Calculated properties

According to PBEsol on HSE06 geometries, La on Al's site in α-Al2O3 (R-3c) (charge +2, spin 1, about C1 symmetry, nucleus: Al with 5 O at 1.78 to 2.01 Å, 2.25 Å from the atom with the most spin, mean of 2 alike) (remark: the isotropic part lacks core polarization) has an isotropic hyperfine parameter a for ²⁷Al of -5.27 MHz and a b(²⁷Al) = (A$_∥$ − A$_{iso}$)/2 of -0.29 MHz.
At the DD-PBE0 on HSE06 geometries level, P$_\text{Al}$ in wurtzite AlN (P6$_3$mc) (charge -1, spin 1/2, about Cs symmetry, nucleus: Al with 4 N at 1.87 to 1.90 Å, 5.81 Å from the atom with the most spin, mean of 2 alike) (remark: this charge is never the stable one; rough, as it's sensitive to the k-mesh; the isotropic part lacks core polarization) shows an isotropic hyperfine parameter a for ²⁷Al of 6.66 MHz and a b(²⁷Al) = (A$_∥$ − A$_{iso}$)/2 of 0.22 MHz.